Calculated properties

DFT (PBEsol) predicts that GaSb has a Vickers hardness (empirical model) of 4.670 GPa, a polycrystalline longitudinal sound velocity of 4.111 km/s, a polycrystalline transverse sound velocity of 2.356 km/s and a Debye temperature from elastic constants of 255.0 K. As measured, it has a Knoop hardness of 448 kgf/mm² (single crystal), a longitudinal speed of sound of 4.26 km/s (298 K), a transverse speed of sound of 2.52 km/s and a Debye temperature of 266 K (referred to 0 K).